DFT results

TaWS3Se [P1]; HSE06+D3(BJ) (remark: doubtful: the cells may differ in a second way, such as a distortion that only some of them made, so their differences needn't come from the stated change); D(E) averaged from about 0.4 eV below to about 0.4 eV above EF 0.299 states/eV per atom